Sc2InO (space group No. 166) by SevenNet-0 (machine-learned potential) (remark: doubtful: it relaxed to a cell whose proportions differ from the given one's by over 8%) → formation energy -1.65 eV/atom
In4Al2PSb5 (space group No. 156) by rVV10 → formation energy -0.08 eV/atom